Calculated properties

crystal	symmetry	case	method	remark	¹⁷O A_iso [MHz]	¹⁷O anisotropic hfi parameter (A∥ − a)/2 [MHz]	quadrupolar coupling constant χ of oxygen-17 [MHz]	Voronoi spin population of the atom [electrons]
monoclinic HfO2	P21/c	Se on O's site, charge +1, spin 1/2, on the O site with 3 Hf at a mean 2.08 Å, about C1 symmetry, nucleus: O with 4 Hf at 2.17 to 2.27 Å, 2.81 Å from the atom with the most spin	PBEsol on HSE06 geometries	this charge is never the stable one	-21.5	-9.80	-0.62	0.069